Computed values

Formula & Space group & Functional & Average volume per atom [Å³ per atom] \\
\hline
intermetallic Ti$_{3}$MoGa$_{2}$ & P2/m & BEEF-vdW & 15.8 \\
ScMn2Si2 & I4/mmm & TM & 14.2 \\